Mo4Se3S5 (Cm), -3.6% biaxial strain in the (100) plane | r2SCAN+D3(BJ) | hole conductivity effective mass (directional harmonic mean): 1.079 m_e | E_strained − E_unstrained: 44.14 meV atom⁻¹ | average in-plane normal stress (+ tensile, − compressive): -10.81 GPa
Ag2PdGe (P3m1, trigonal), 5 GPa | vdW-DF2 | volume: 18.3 A^3/atom
AgInMo2O8 (I-4, tetragonal), 10 GPa | DFT-PBE | calculated minimum vertical band gap: 0.782 eV
Nb2Mo2CN3 (P2/m, monoclinic), +2% strain along [010], no Poisson relaxation | DFT-PBE | DOS within ~0.2 eV of EF: 0.281 states/eV per atom | E_strained − E_unstrained: 7.302 meV atom⁻¹ | uniaxial stress (tension positive): 11.27 GPa